Simulation summary

crystal & symmetry & case & functional & remark & result \\
\hline
monoclinic ScTeSe$_{4}$ & C2/m, No. 12 & two-dimensional structure, 1-layer & rVV10 & - & vacuum work function 6.15 eV \\
tetragonal InAl$_{5}$ intermetallic & P4/mmm, No. 123 & silicon incorporated on the aluminum sublattice (SiAl) (site 1 of 3), site fraction 1/20 & GGA-PBEsol & doubtful & substitutional energy 0.17 eV \\
rhombohedral La$_{2}$PTe & R-3m, No. 166 & selenium incorporated on the tellurium sublattice (SeTe), site fraction 1/7 & HSE & - & density of states within about 0.4 eV of the Fermi energy 0.341 states/eV per atom \\
trigonal Sc$_{2}$C (discandium carbide) & P-3m1, No. 164 & (11-20) surface plane, 11.5 Å slab & SOGGA & doubtful: it includes the strain energy of another functional's geometry & surface energy per unit area 1.76 J/m2 \\
Ir3Rh5Co8 & P3m1 & - & PBEsol+DMFT & - & maximum dynamically screened moment of a d shell in the paramagnetic state 1.021 Bohr magnetons; highest instantaneous on-site magnetic moment of the d electrons 1.736 Bohr magnetons \\
cubic BaSrAl$_{4}$ intermetallic & F-43m, No. 216 & calcium incorporated on the strontium sublattice (CaSr), site fraction 1/4 & r²SCAN & - & unit-cell edge length a 8.364 Å; ⟨d$_{NN}$⟩ (dopant site, 16-fold coordination) 3.486 Å; ΔV$_{atom}$/V$_{atom}$ -1.110 % \\
Ga3Al5As6Sb2 & R3m & - & DFT-LDA & - & E$_{form}$ -0.30 eV per atom \\
tetragonal IrCoGe$_{4}$ (iridium cobalt germanide) & P4/mmm, No. 123 & - & PBEsol+DMFT & - & maximum dynamically screened moment of a d shell in the paramagnetic state 0.078 Bohr magnetons; highest instantaneous on-site magnetic moment of the d electrons 1.334 Bohr magnetons; ratio of the quasiparticle effective mass to the band mass 1.096 \\
orthorhombic NaCoF$_{3}$ (sodium cobalt fluoride) & Cmcm, No. 63 & chlorine incorporated on the fluorine sublattice (ClF) (site 1 of 2), site fraction 1/18 & r²SCAN & doubtful: the cell isn't fully relaxed & net spin magnetization integrated over the cell 18 Bohr magnetons; largest local magnetic moment (spin contribution) 2.695 Bohr magnetons \\
cubic Pd$_{2}$AgSn intermetallic & Fm-3m, No. 225 & (110) surface plane, 9.0 Å slab & rev-vdW-DF2 & - & calculated bandgap 0.00 eV \\
tetragonal Nb$_{5}$B$_{2}$P & I4/mcm, No. 140 & selenium incorporated on the phosphorus sublattice (SeP), x_Se = 25% & HSE & - & density of states within about 0.4 eV of the Fermi energy 0.231 states/eV per atom \\
cubic YAgPd$_{6}$O$_{8}$ (yttrium silver palladium oxide) & Pm-3, No. 200 & neutral missing palladium atom (VPd), calculated in a cell of 32 atoms & r²SCAN & - & average outward displacement of the defect's nearest neighbors 0.097 Å; maximum host-atom displacement 0.229 Å \\
hexagonal Hf$_{2}$GaC (hafnium gallium carbide) & P6$_{3}$/mmc, No. 194 & indium incorporated on the gallium sublattice (InGa), site fraction 1/8 & GGA-PBEsol & - & substitutional energy 0.31 eV \\
tetragonal ScRu$_{2}$P$_{2}$ (scandium ruthenium phosphide) & I4/mmm, No. 139 & - & r²SCAN & - & E$_{form}$ -1.05 eV per atom \\
orthorhombic KSrCaBiO$_{5}$ & Imm2, No. 44 & - & r²SCAN & - & E$_{form}$ -2.11 eV per atom \\
Ba2ZnAsSb & P21/m & (010) surface, 11.5 Å film & GGA-PBEsol & - & EA 2.94 eV \\